Calculated properties

According to r2SCAN ΔSCF, a Ga atom (neighbours O at 1.83, 1.84 and 1.87 Å; H at 1.62 Å; nearest metal Zn at 2.78 Å; 1.62 Å from the defect) at an O vacancy with one H 2.1 Å away (charge +1; as H on metal; the missing O was bonded to 3 Ga; the metals nearest to the vacant site are Ga at 1.9 Å, Ga at 2.2 Å, Ga at 2.4 Å, Zn at 2.6 Å and Zn at 2.7 Å) in gallium zinc oxide (amorphous, 1 Ga per 2 Zn) (remark: not checked against measurements; a learned potential made the glass; without the cell's charged background, about 0.2 eV higher per unit of positive charge) has a Ga 2p BE shift vs. mean Ga BE of the defect-free film of 0.19 eV.

At the r2SCAN ΔSCF level, a pair made of a native O interstitial and a Ti substitutional on Ga in β-Ga2O3 (charge +1, on the Ga site with 6 O at 1.94 to 2.07 Å and the O site with 3 Ga at 1.84 to 1.94 Å, atom: Ga with 5 O at 1.81 to 2.08 Å, 2.1 Å from the defect) (remark: such values missed their lab check, which had only other elements) shows a Ga 2p XPS chemical shift vs. the equivalent site in the defect-free crystal of 0.83 eV, a Ga 2p XPS chemical shift vs. the mean of all gallium sites in the defect-free crystal of 0.87 eV, a Ga 2p initial-state CLS vs. the equivalent site in defect-free bulk of 0.81 eV and a ΔEB(Ga 2p) due to final-state effects (vs. the same site in the pristine host) of 0.02 eV.

At the r2SCAN ΔSCF level, As on Ga's site next to Si on Ga's site in zinc-blende GaAs (F-43m) (charge +1, atom: Ga with 4 As at 2.43 to 2.49 Å, 4.0 Å from the defect) (remark: such values missed their lab check, which had only other elements; one k-point can split like atoms by about 0.3 eV) shows a Ga 2p core-level shift (CLS) referenced to the ideal bulk crystal of 0.34 eV, an initial-state component of the gallium 2p XPS chemical shift, referenced to the defect-free host of 0.36 eV and a final-state contribution to the Ga 2p core-level shift relative to the perfect crystal of -0.02 eV.

At the PBEsol ΔSCF on HSE06 geometries level, a Ga atom (bonded to 3 N at 1.93 to 2.00 Å and 1 O at 2.10 Å; 0.0 Å from the defect's centre; 0.7 Å into the Al0.25Ga0.75N from the interface at the metal face (0001) of Al0.25Ga0.75N) at a Ga dangling bond (backed by three N) (charge +1; 0.7 Å into the Al0.25Ga0.75N from the interface at the metal face (0001) of Al0.25Ga0.75N) in a stack of SiO2 on polar Al0.25Ga0.75N surfaces (remark: atoms' shifts narrowly missed their lab check; one small model of the interface) shows a Ga 2p chemical shift relative to the same atom in the absence of the defect of 1.45 eV, an initial-state contribution to the Ga 2p core-level shift relative to the same atom without the defect of 1.35 eV and a core-hole screening contribution to the Ga 2p shift with respect to the same atom in the absence of the defect of 0.10 eV.

According to HSE06 ΔSCF on r2SCAN geometries, a Re substitutional on Ga in 3C-GaP (charge 0, atom: Ga with 4 P at 2.36 to 2.38 Å, 3.9 Å from the defect) (remark: such values missed their lab check, which had only other elements; one k-point can split like atoms by about 0.3 eV) has a Ga 2p core-level shift (CLS) referenced to the ideal bulk crystal of -0.11 eV.

At the HSE06 ΔSCF on r2SCAN geometries level, a Ga atom (neighbours O at 1.87, 1.87 and 1.95 Å; H at 1.57 Å; nearest metal Ga at 3.01 Å; 1.57 Å from the defect) at an O vacancy holding two H (charge +2; as one H on metal and a hydroxyl; the missing O was bonded to 2 Ga and 1 Zn; nearest metals Ga at 1.8 Å, Ga at 2.1 Å, Zn at 2.5 Å, Ga at 2.9 Å and Ga at 3.1 Å) in gallium zinc oxide (amorphous, 5 Ga per 1 Zn) (remark: not checked against measurements; a learned potential made the glass; without the cell's charged background, about 0.2 eV higher per unit of positive charge) shows a Ga 2p BE shift vs. mean Ga BE of the defect-free film of 0.53 eV.

At the r2SCAN ΔSCF level, a Ga atom (with a share of the trapped electrons; neighbours O at 1.91, 1.94, 1.96 and 2.05 Å; nearest metal Zn at 2.59 Å; 1.55 Å from the defect) at an O vacancy (charge 0; the missing O was bonded to 2 Ga and 1 Zn; nearest metals Zn at 1.5 Å, Ga at 1.6 Å, Ga at 1.8 Å, Ga at 3.1 Å and Ga at 3.3 Å) in gallium zinc oxide (amorphous, 2 Ga per 1 Zn) (remark: not checked against measurements; a learned potential made the glass) shows a Ga 2p BE shift vs. mean Ga BE of the defect-free film of -0.44 eV.

At the PBEsol ΔSCF on HSE06 geometries level, a Ga atom (bonded to 4 O at 1.81 to 2.00 Å; 2.6 Å from the defect's centre; 4.6 Å into the amorphous InGaZnO4 from the interface) at a Ga vacancy with added 2 H (charge +1; 2.1 Å into the amorphous InGaZnO4 from the interface) in a stack of a-SiO2-coated a-InGaZnO4 (remark: atoms' shifts narrowly missed their lab check; one small model of the interface; includes a wider rearrangement of the stack; an unsure alignment; atoms move off their sites) shows a Ga 2p chemical shift relative to the same atom in the absence of the defect of 0.81 eV, an initial-state contribution to the Ga 2p core-level shift relative to the same atom without the defect of 0.88 eV and a core-hole screening contribution to the Ga 2p shift with respect to the same atom in the absence of the defect of -0.07 eV.

At the r2SCAN ΔSCF level, S on N's site next to Sc on Ga's site in wurtzite GaN (P63mc) (charge +1, atom: Ga with 3 N at 1.91 to 1.92 Å and 1 S at 2.25 Å, 2.3 Å from the defect) (remark: such values missed their lab check, which had only other elements) shows a Ga 2p core-level shift (CLS) referenced to the ideal bulk crystal of 0.67 eV, an initial-state component of the gallium 2p XPS chemical shift, referenced to the defect-free host of 0.79 eV and a final-state contribution to the Ga 2p core-level shift relative to the perfect crystal of -0.12 eV.

According to r2SCAN ΔSCF, a Ga atom (with a share of the trapped electrons; neighbours O at 1.86, 1.87 and 1.94 Å; nearest metal Ga at 2.47 Å; 3.95 Å from the defect) at interstitial H (charge -1; as a hydroxyl; nearest metals Zn at 2.4 Å, In at 2.6 Å, Ga at 2.6 Å, Ga at 2.6 Å and Zn at 2.7 Å) in amorphous phase of In-Ga-Zn-O with 1:3:6 cation stoichiometry (remark: not checked against measurements; a learned potential made the glass; metals trap two of the electrons, and in HSE06 such forms are almost never as stable as charge +1; without the cell's charged background, about 0.2 eV higher per unit of positive charge) has a Ga 2p BE shift vs. mean Ga BE of the defect-free film of -0.91 eV.

At the r2SCAN ΔSCF level, a Ga atom (neighbours O at 1.88, 1.92, 1.93 and 1.94 Å; H at 1.69 Å; nearest metal Ga at 2.80 Å; 1.69 Å from the defect) at an O vacancy holding one H (charge +1; as H on metal; the missing O was bonded to 4 Ga; nearest metals Ga at 1.9 Å, Ga at 2.1 Å, Ga at 2.5 Å, Ga at 2.7 Å and Ga at 3.0 Å) in indium gallium oxide (amorphous, 1 In per 5 Ga) (remark: not checked against measurements; a learned potential made the glass; the structure isn't a minimum in HSE06; includes a lasting rearrangement of the glass; without the cell's charged background, about 0.2 eV higher per unit of positive charge) shows a Ga 2p BE shift vs. mean Ga BE of the defect-free film of -0.09 eV.

According to PBEsol ΔSCF on HSE06 geometries, a Ga atom (bonded to 3 N at 1.96 to 2.00 Å; 1.9 Å from the defect's centre; 6.1 Å into the Al0.25Ga0.75N from the interface at the N face (000-1) of GaN) at an N vacancy (charge 0; spin moment 1 μB; 6.1 Å into the Al0.25Ga0.75N from the interface at the Ga face (0001) of GaN) in a stack of Al0.25Ga0.75N grown pseudomorphically on GaN(0001) (remark: atoms' shifts narrowly missed their lab check; one small model of the interface; the alloy is an ordered stand-in; the mean of any spin-split line) has a Ga 2p chemical shift relative to the same atom in the absence of the defect of -0.30 eV.